| crystal | space group | case | theory | remark | result |
|---|---|---|---|---|---|
| NbW2MoSe8 | Pmm2 | Te substituting for Se (next to 2 Mo and 1 W), 1 in 16 | PBE+D3(BJ) | doubtful | density of states within about 0.4 eV of the Fermi level 0.275 states/eV per atom |
| tetragonal LaC2 | I4/mmm | B at the C position, 1 of 16 replaced | AM05 | - | density of states within about 0.4 eV of the Fermi level 0.322 states/eV per atom |
| B1 AlAs | - | Si at the As position, 1 of 27 replaced | LAK | doubtful | density of states within about 0.4 eV of the Fermi level 0.286 states/eV per atom |
| WRu | Amm2 | - | PBEsol | doubtful: the average over energy may be far from the value at the Fermi level itself, and can even change the other way | density of states within about 0.4 eV of the Fermi level 0.779 states/eV per atom |
| CsCl-type CaHg | - | - | LDA | - | density of states within about 0.4 eV of the Fermi level 0.594 states/eV per atom |
| CoAl3 | Pm-3m | Pb substituting for Al, 1 in 24 | revPBE | - | density of states within about 0.4 eV of the Fermi level 0.454 states/eV per atom |
| ordered LiGaSi0.5Ge0.5 | P-4m2 | neutral Ge antisite on the Ga site, 24-site supercell | r2SCAN | - | density of states within about 0.4 eV of the Fermi level 0.167 states/eV per atom |
| Mo4BCP2 | P-3m1 | As at the P position, 1 of 8 replaced | PBE | - | density of states within about 0.4 eV of the Fermi level 0.653 states/eV per atom |
| YB6 | Pm-3m | Zr at the Y position, 1 of 4 replaced | PBEsol | - | density of states within about 0.4 eV of the Fermi level 0.130 states/eV per atom |
| TiMo3N2 | Imm2 | In at the Mo position (site 3 of 3), with 6.67% indium | PBE | - | density of states within about 0.4 eV of the Fermi level 0.511 states/eV per atom |
| delta-HfN | - | - | rev-vdW-DF2 | - | density of states within about 0.4 eV of the Fermi level 0.295 states/eV per atom |
| Zr3MoC4 | C2/m | - | PBE+SOC | - | density of states within about 0.4 eV of the Fermi level 0.342 states/eV per atom |
| ordered Hf0.25Zr0.25Ti0.5Si | Pm | - | PBE | - | density of states within about 0.4 eV of the Fermi level 0.374 states/eV per atom |
| ordered Hf0.5Ti0.5Si | P21/m | neutral Ti vacancy, 32-site supercell | PBE | - | density of states within about 0.4 eV of the Fermi level 0.442 states/eV per atom |
| SnSi3 | Pmma | neutral Sn vacancy, 32-atom cell | PBE | doubtful | density of states within about 0.4 eV of the Fermi level 0.153 states/eV per atom |
| Sn2Ge3CSi4 | Cm | - | r2SCAN | - | density of states within about 0.4 eV of the Fermi level 0.087 states/eV per atom |
| NbCr2Ga | Ama2 | - | RPBE | - | density of states within about 0.4 eV of the Fermi level 0.861 states/eV per atom |
| HfZr3CN3 | R3m | O substituting for N (site 2 of 3), 1 in 12 | r2SCAN | - | density of states within about 0.4 eV of the Fermi level 0.261 states/eV per atom |
| Co3S4 | I41/amd | neutral Co antisite on the S site, 28-site supercell | r2SCAN | - | density of states within about 0.4 eV of the Fermi level 0.551 states/eV per atom; spin polarisation near the Fermi level -28.12 %; net spin moment of the cell 8.665 μB; largest spin moment on one atom 2.088 μB |
| Ge2InSbTe5 | P3m1 | Al at the Ge position (site 1 of 2), 1 of 8 replaced | rVV10 | - | density of states within about 0.4 eV of the Fermi level 0.333 states/eV per atom |
| ordered Ta0.5Nb0.5N | P-6m2 | - | r2SCAN+SOC | - | density of states within about 0.4 eV of the Fermi level 0.165 states/eV per atom |
| Hf7ZrCN7 | P1 | neutral N vacancy (site 6 of 7), 32-site supercell | LDA | - | density of states within about 0.4 eV of the Fermi level 0.258 states/eV per atom |
| Zr2Ta5C7 | P-1 | W at the Ta position (site 1 of 3), 1 of 10 replaced | PBE+rVV10L | - | density of states within about 0.4 eV of the Fermi level 0.300 states/eV per atom |
| ordered Nb0.5Ta0.5Al3 | Cmmm | - | LDA | - | density of states within about 0.4 eV of the Fermi level 0.177 states/eV per atom |